formula	symmetry	method	d_min(I-Nb) [Å]	shortest Nb-Nb interatomic distance [Å]
niobium(IV) iodide	Cmc21	rev-vdW-DF2	2.717	3.291